## orthorhombic B$_2$Os, at 6 GPa
AM05 results
density of electronic states g(E) within roughly 0.2 eV on either side of the Fermi level: 0.203 states/eV per atom

## ordered Zr$_{0.5}$Hf$_{0.5}$NbN$_2$ (P3m1, trigonal)
rVV10 results
density of electronic states g(E) within roughly 0.2 eV on either side of the Fermi level: 0.307 states/eV per atom

## PtRu$_2$Sc$_3$ (Cmmm, orthorhombic)
WC results
density of electronic states g(E) within roughly 0.2 eV on either side of the Fermi level: 0.447 states/eV per atom

## B$_2$Rh (Pmmn, orthorhombic)
PBEsol results
density of electronic states g(E) within roughly 0.2 eV on either side of the Fermi level: 0.471 states/eV per atom
VRH shear modulus G: 77.50 GPa
polycrystalline Young's modulus (Hill): 212.4 GPa
Poisson's ratio (Hill): 0.370
polycrystalline longitudinal sound velocity: 7.040 km/s
transverse elastic wave velocity in the polycrystal: 3.193 km/s

## NiRuSc$_2$ (Fm$\bar{3}$m, cubic)
PBEsol results
density of electronic states g(E) within roughly 0.2 eV on either side of the Fermi level: 0.434 states/eV per atom
average band velocity magnitude at E$_F$: 4.332 10⁵ m/s
VRH shear modulus G: 59.94 GPa
polycrystalline Young's modulus (Hill): 157.3 GPa
single-crystal elastic constant C11: 216.0 GPa
single-crystal elastic constant C12: 101.6 GPa

## Au$_3$NPd (Pm$\bar{3}$m, cubic)
r2SCAN results
density of electronic states g(E) within roughly 0.2 eV on either side of the Fermi level: 0.148 states/eV per atom
Drude ħω_p (rms average over x, y and z): 2.316 eV
ρ$_{0λ}$ averaged over transport directions: 44.54 10⁻¹⁶ Ω m²

## AuPd$_2$Sn (I$\bar{4}$m2, tetragonal)
r2SCAN results
density of electronic states g(E) within roughly 0.2 eV on either side of the Fermi level: 0.399 states/eV per atom
average band velocity magnitude at E$_F$: 7.753 10⁵ m/s
Drude ħω_p (rms average over x, y and z): 6.280 eV
unscreened plasma energy in the basal plane: 5.908 eV
intraband plasma energy for polarisation parallel to the c axis: 6.966 eV
ρ$_{0λ}$ averaged over transport directions: 10.84 10⁻¹⁶ Ω m²

## OTa$_6$ (C2/m, monoclinic), +2.4% biaxial strain in (001), no Poisson relaxation
PBEsol results
density of electronic states g(E) within roughly 0.2 eV on either side of the Fermi level: 0.529 states/eV per atom
energy relative to the unstrained structure: 27.95 meV atom⁻¹
half-trace of the in-plane stress tensor (compression negative): 11.06 GPa

## CLiNiRh$_2$ (P4/mmm, tetragonal), in the unit cell of MgRh$_2$NiC
PBEsol+SOC results
density of electronic states g(E) within roughly 0.2 eV on either side of the Fermi level: 0.883 states/eV per atom
max. atomic spin moment m$_s$: 0.006 Bohr magnetons

## AgIn$_2$LaZn (I$\bar{4}$m2, tetragonal)
PBEsol+D3(BJ) results
density of electronic states g(E) within roughly 0.2 eV on either side of the Fermi level: 0.404 states/eV per atom

## CuMgSc (Cmcm, orthorhombic), in the unit cell of MgScPt
HISS results
density of electronic states g(E) within roughly 0.2 eV on either side of the Fermi level: 0.537 states/eV per atom

## alpha-IrV, uniaxially strained by -1.5% along [100], zero transverse strain
revTPSS results
remark: doubtful: the average over energy may be far from the value at the Fermi level itself, and can even change the other way
density of electronic states g(E) within roughly 0.2 eV on either side of the Fermi level: 0.583 states/eV per atom

## Ni2Au (Fd-3m)
HSE06 results
density of electronic states g(E) within roughly 0.2 eV on either side of the Fermi level: 0.660 states/eV per atom

## Au$_2$MgTa (I4/mmm, tetragonal), in the unit cell of MgTaIr$_2$
vdW-DF-cx results
density of electronic states g(E) within roughly 0.2 eV on either side of the Fermi level: 0.518 states/eV per atom
average band velocity magnitude at E$_F$: 5.182 10⁵ m/s

## CHf$_2$N$_2$Zr (I4/mmm, tetragonal)
r2SCAN results
density of electronic states g(E) within roughly 0.2 eV on either side of the Fermi level: 0.228 states/eV per atom
Drude ħω_p (rms average over x, y and z): 6.360 eV
unscreened plasma energy in the basal plane: 7.166 eV
intraband plasma energy for polarisation parallel to the c axis: 4.317 eV
ρ$_{0λ}$ averaged over transport directions: 11.23 10⁻¹⁶ Ω m²
in-plane ρλ product: 9.038 10⁻¹⁶ Ω m²

## C$_5$Si$_3$TiW (P3m1, trigonal), uniaxially strained by -1.6% along [11$\bar{2}$0]
r2SCAN+D3(BJ)-ATM+SOC results
remark: doubtful: the cells may differ in a second way, such as a distortion that only some of them made, so their differences needn't come from the stated change
density of electronic states g(E) within roughly 0.2 eV on either side of the Fermi level: 0.235 states/eV per atom
energy relative to the unstrained structure: 1.417 meV atom⁻¹
uniaxial tensile stress (negative in compression): -4.641 GPa